Within DFT (PBEsol), Mn3Ga4(10-11) in R-3m (film 3.5 angstroms in thickness) is found to have a work function of 4.07 eV. Sc10Ge3Te3 in P-62m was studied in BLYP, where its near-Fermi-level density of states (DOS, window half-width ≈ 0.4 eV) equals 0.839 states/eV per atom. Within PBEsol+DMFT, the point defect V_F[0] in CrAlF6 in P-31c (periodic cell with 48 atoms) is found to have a largest long-lived d-shell local moment in the paramagnetic state of 3.925 μB and a max. d-shell μ_inst of 3.959 μB. Within HSE06 hybrid DFT, the point defect V_Zn[0] (site 2 of 3) in CdZn5O6 in C222 (24 atoms per supercell, pure elements as reference) (remark: doubtful: it includes the strain energy of another functional's geometry) is found to have an E_form of 6.45 eV. Pu2O2S in P-3m1 was studied in PBEsol+U, where its maximum atom-resolved spin moment equals 5.070 μB. A neutral Ag vacancy in Ti5AgAl4 in P4/mmm (40-atom cell, from the pure elements) was studied in MS-B86bl (remark: doubtful: it includes the strain energy of another functional's geometry), where its E_form equals 1.70 eV. Within DFT (PBEsol), the point defect Ag_Au (site 3 of 4) in Pd3Au8 in C2/m (substitution level 1/24) is found to have a near-Fermi-level density of states (DOS, window half-width ≈ 0.4 eV) of 0.327 states/eV per atom. TiMo3S8 in Pmm2 was studied in r2SCAN+D3(BJ)-ATM, where its near-Fermi-level density of states (DOS, window half-width ≈ 0.4 eV) equals 0.274 states/eV per atom. Within MACE-MPA-0+D3(BJ) (machine-learned potential), In5AsSb4(100) in I-4 (film 5.1 angstroms in thickness) is found to have a surface energy per unit area of 0.70 J/m^2. Ba2GeO2Te2(010) in P21/m (film 6.4 angstroms in thickness) was studied in PET-OMAD-S (machine-learned potential), where its surface energy per unit area equals 0.19 J/m^2. Within r2SCAN+SOC, the point defect Ag_Au in HfZr2PtAu2Al3 in Amm2 (12.5% Ag-doped) is found to have a near-Fermi-level density of states (DOS, window half-width ≈ 0.4 eV) of 0.371 states/eV per atom. RbAgO2 in Pmmm was studied in r2SCAN meta-GGA, where its a-axis length equals 3.052 angstrom, its unit-cell parameter b equals 3.778 angstrom, its lattice parameter c equals 6.011 angstrom, its crystallographic density D_x equals 5.399 g cm⁻³, its ⟨d_NN⟩ equals 2.253 angstrom and its average bond length from Rb to its 10 closest atoms equals 2.975 angstrom. Within r2SCAN+D3(BJ), Ba4TeSe3S4 in Cm is found to have a hole effective mass m_h* harmonically averaged over directions of 0.631 m0 and a ΔH_mix relative to BaSeS (Cmcm) and BaTeS (Cmcm) of 2.389 meV per atom. Within r2SCAN meta-GGA, Mo substituting for Mn in Mn3Co in P63/mmc (1 in 18) is found to have an a-axis length of 4.948 angstrom, a lattice parameter c of 3.948 angstrom, an avg. dopant–NN distance (12 neighbors) of 2.511 angstrom and a change in average atomic volume of 2.349 %. InGaSSe(100) in Pmn21 (film 7.7 angstroms in thickness) was studied in HSE06+D3(BJ), where its computed E_gap equals 1.87 eV. SrRu2Ge2(010) in Fddd (film 7.8 angstroms in thickness) was studied in DFT (PBEsol), where its near-Fermi-level density of states (DOS, window half-width ≈ 0.2 eV) equals 0.698 states/eV per atom.